Simulation summary

[r²SCAN+rVV10] Hf2Te3 (space group #12): mean interband ε2 from 800 to 2500 nm = 22
[r²SCAN] Sc2Ru2Si2C (space group C2/m): mean interband ε2 from 800 to 2500 nm = 28
[r²SCAN] HfRhSn (space group P-62m): mean interband ε2 from 800 to 2500 nm = 16
[r²SCAN] La3Pt8Sb (space group #160): mean interband ε2 from 800 to 2500 nm = 36
[r²SCAN] Pd7SnGe2 (space group I4/mmm): mean interband ε2 from 800 to 2500 nm = 31
[r²SCAN] TaRhPd (space group I4mm): mean interband ε2 from 800 to 2500 nm = 23
[r²SCAN] Ti5BBi3 (space group #193): mean interband ε2 from 800 to 2500 nm = 37
[r²SCAN] Zr4AgZn5 (space group #123): mean interband ε2 from 800 to 2500 nm = 42
[r²SCAN] WCr4Ir (space group #216): mean interband ε2 from 800 to 2500 nm = 68
[r²SCAN] MgPd2Sn (space group Fm-3m): mean interband ε2 from 800 to 2500 nm = 3.3
[r²SCAN] Hf4AlGe (space group #97): mean interband ε2 from 800 to 2500 nm = 29
[r²SCAN] BaIn4Sn3 (space group #123): mean interband ε2 from 800 to 2500 nm = 34
[r²SCAN] NbNiCu (space group Immm): mean interband ε2 from 800 to 2500 nm = 32
[r²SCAN] Nb3Ru4Ge (space group #166): mean interband ε2 from 800 to 2500 nm = 42
[r²SCAN] La5NiGe2 (space group #55): mean interband ε2 from 800 to 2500 nm = 34
[r²SCAN] Ta2NbIn (space group P4/mmm): mean interband ε2 from 800 to 2500 nm = 39
[r²SCAN] BaMgAl3 (space group I-4m2): mean interband ε2 from 800 to 2500 nm = 27
[r²SCAN] Hf4AlGeN2 (space group #187): mean interband ε2 from 800 to 2500 nm = 36
[r²SCAN] FeIr8 (space group #139): mean interband ε2 from 800 to 2500 nm = 106
[r²SCAN] Mg2Pd3Zn (space group #65): mean interband ε2 from 800 to 2500 nm = 21
[r²SCAN] Ca2RhZn6 (space group P-3m1): mean interband ε2 from 800 to 2500 nm = 52
[r²SCAN] Ta2WSi6 (space group C222): mean interband ε2 from 800 to 2500 nm = 19
[r²SCAN] La2YAl2 (space group #127): mean interband ε2 from 800 to 2500 nm = 40
[r²SCAN] CeNiRu2B2 (space group #65): mean interband ε2 from 800 to 2500 nm = 33